[DFT-PBEsol] Co2RuSi2 (R3m), on the lattice of Co2NiSi2: total magnetic moment per atom = 0.21 μ_B/atom
[r²SCAN+SOC] MnB4 (Immm): total magnetic moment per atom = 0.13 μ_B/atom
[OFR2] MnOsSi2 (P21): total magnetic moment per atom = 0.59 μ_B/atom
[DFT-PBEsol] Ti3FePdNi3 (P4mm): total magnetic moment per atom = 0.43 μ_B/atom
[DFT-r2SCAN] Cs2FeBrF6 (I4/mmm), spins alternating (001) planes: total magnetic moment per atom = 0.00 μ_B/atom
[rVV10] FeCo3Ni3 (P63/m): total magnetic moment per atom = 1.31 μ_B/atom
[DFT-PBEsol] MnFe4Co4Ni (P4mm), +3% uniaxial strain along [110]: total magnetic moment per atom = 1.48 μ_B/atom
[DFT-PBEsol] Fe6Si (R-3m), at 5 GPa: total magnetic moment per atom = 1.64 μ_B/atom